{"formula": "monoclinic AgSnTe3", "sg": "No. 12", "xc": "r2SCAN+rVV10", "number of electrons in occupied 4d states per Ag atom": 9.9, "centre of gravity of the occupied Ag 4d states with respect to the Fermi energy [eV]": -4.25, "number of electrons in occupied 5s states per Sn atom": 1.7, "centre of gravity of the occupied Sn 5s states with respect to the Fermi energy [eV]": -6.89, "number of electrons in occupied 5p states per Sn atom": 2.2, "number of electrons in occupied 5s states per Te atom": 1.9}
{"formula": "orthorhombic Al2Ni2Si", "sg": "No. 59", "xc": "r2SCAN meta-GGA", "number of electrons in occupied 3d states per Ni atom": 8.9, "centre of gravity of the occupied Ni 3d states with respect to the Fermi energy [eV]": -2.71, "number of electrons in occupied 3p states per Al atom": 2.2, "centre of gravity of the occupied Al 3p states with respect to the Fermi energy [eV]": -4.23, "number of electrons in occupied 3p states per Si atom": 3.0, "centre of gravity of the occupied Si 3p states with respect to the Fermi energy [eV]": -4.72}
{"formula": "Y3PtSe2", "sg": "Fddd", "xc": "r2SCAN meta-GGA", "number of electrons in occupied 4d states per Y atom": 2.0, "centre of gravity of the occupied Y 4d states with respect to the Fermi energy [eV]": -3.13, "number of electrons in occupied 5d states per Pt atom": 9.0, "centre of gravity of the occupied Pt 5d states with respect to the Fermi energy [eV]": -3.77, "number of electrons in occupied 4p states per Se atom": 4.7, "centre of gravity of the occupied Se 4p states with respect to the Fermi energy [eV]": -4.43}
{"formula": "Y4PdZn2Al", "sg": "R-3m", "xc": "r2SCAN meta-GGA", "number of electrons in occupied 4d states per Y atom": 2.3, "centre of gravity of the occupied Y 4d states with respect to the Fermi energy [eV]": -1.98, "number of electrons in occupied 4d states per Pd atom": 9.3, "centre of gravity of the occupied Pd 4d states with respect to the Fermi energy [eV]": -3.40, "number of electrons in occupied 3d states per Zn atom": 9.9, "centre of gravity of the occupied Zn 3d states with respect to the Fermi energy [eV]": -7.33}
{"formula": "orthorhombic CaGa3Sr", "sg": "No. 63", "xc": "r2SCAN meta-GGA", "number of electrons in occupied 4s states per Ga atom": 1.2, "centre of gravity of the occupied Ga 4s states with respect to the Fermi energy [eV]": -6.25, "number of electrons in occupied 4p states per Ga atom": 2.7, "centre of gravity of the occupied Ga 4p states with respect to the Fermi energy [eV]": -1.92}
{"formula": "Hf2RhPt9", "sg": "P4/mmm", "xc": "r2SCAN meta-GGA", "number of electrons in occupied 5d states per Hf atom": 2.9, "centre of gravity of the occupied Hf 5d states with respect to the Fermi energy [eV]": -4.01, "number of electrons in occupied 4d states per Rh atom": 8.2, "centre of gravity of the occupied Rh 4d states with respect to the Fermi energy [eV]": -2.38, "number of electrons in occupied 5d states per Pt atom": 8.9, "centre of gravity of the occupied Pt 5d states with respect to the Fermi energy [eV]": -3.65}
{"formula": "monoclinic Cl8CsFe2Pd", "sg": "No. 12", "xc": "r2SCAN+U+rVV10", "number of electrons in occupied 5p states per Cs atom": 6.0, "Cs 5p-band center vs. VBM (occupied states) [eV]": -7.64, "number of electrons in occupied 3d states per Fe atom": 5.9, "Fe 3d-band center vs. VBM (occupied states) [eV]": -6.58, "number of electrons in occupied 4d states per Pd atom": 9.0, "Pd 4d-band center vs. VBM (occupied states) [eV]": -1.38}
{"formula": "Ca3SnBr8", "sg": "R-3m", "xc": "r2SCAN+rVV10", "number of electrons in occupied 5s states per Sn atom": 2.0, "Sn 5s-band center vs. VBM (occupied states) [eV]": -4.78, "number of electrons in occupied 5p states per Sn atom": 1.4, "number of electrons in occupied 4p states per Br atom": 5.6, "Br 4p-band center vs. VBM (occupied states) [eV]": -2.29}
{"formula": "C10H8N2O4S", "sg": "P-1", "xc": "r2SCAN+rVV10", "number of electrons in occupied 2p states per N atom": 3.4, "N 2p-band center vs. VBM (occupied states) [eV]": -4.65, "number of electrons in occupied 3p states per S atom": 1.3, "S 3p-band center vs. VBM (occupied states) [eV]": -6.24}
{"formula": "Rb2MnGeBr6", "sg": "Fm-3m", "xc": "r2SCAN+U+rVV10", "number of electrons in occupied 4p states per Ge atom": 1.6, "number of electrons in occupied 4p states per Br atom": 5.6, "Br 4p-band center vs. VBM (occupied states) [eV]": -2.33}
{"formula": "GaUBr6", "sg": "C2/m", "xc": "r2SCAN+rVV10", "number of electrons in occupied 4p states per Br atom": 5.1, "Br 4p-band center vs. VBM (occupied states) [eV]": -2.31}
{"formula": "monoclinic CaO6Ti2Y", "sg": "No. 7", "xc": "r2SCAN+U", "number of electrons in occupied 4d states per Y atom": 1.2, "Y 4d-band center vs. VBM (occupied states) [eV]": -5.59, "number of electrons in occupied 3d states per Ti atom": 2.0, "Ti 3d-band center vs. VBM (occupied states) [eV]": -4.93, "number of electrons in occupied 2p states per O atom": 5.0, "O 2p-band center vs. VBM (occupied states) [eV]": -5.01}
{"formula": "monoclinic Ac2CaO6Zr", "sg": "No. 14", "xc": "r2SCAN meta-GGA", "number of electrons in occupied 2p states per O atom": 4.9, "O 2p-band center vs. VBM (occupied states) [eV]": -1.36}
{"formula": "orthorhombic Ge2NiPr", "sg": "No. 63", "xc": "r2SCAN meta-GGA", "number of electrons in occupied 5d states per Pr atom": 2.3, "centre of gravity of the occupied Pr 5d states with respect to the Fermi energy [eV]": -2.66, "number of electrons in occupied 3d states per Ni atom": 8.9, "centre of gravity of the occupied Ni 3d states with respect to the Fermi energy [eV]": -2.23, "number of electrons in occupied 4s states per Ge atom": 1.4, "centre of gravity of the occupied Ge 4s states with respect to the Fermi energy [eV]": -8.96}
{"formula": "La2Pd4ZnSn3", "sg": "P-4m2", "xc": "r2SCAN meta-GGA", "number of electrons in occupied 5d states per La atom": 2.1, "centre of gravity of the occupied La 5d states with respect to the Fermi energy [eV]": -2.15, "number of electrons in occupied 4f states per La atom": 0.1, "centre of gravity of the occupied La 4f states with respect to the Fermi energy [eV]": -1.72, "number of electrons in occupied 4d states per Pd atom": 9.3, "centre of gravity of the occupied Pd 4d states with respect to the Fermi energy [eV]": -3.29}
{"formula": "rhombohedral HfSc3Te8Tl3", "sg": "No. 166", "xc": "r2SCAN+rVV10", "number of electrons in occupied 5s states per Te atom": 1.7, "Te 5s-band center vs. VBM (occupied states) [eV]": -11.42, "number of electrons in occupied 5p states per Te atom": 4.6, "Te 5p-band center vs. VBM (occupied states) [eV]": -2.92}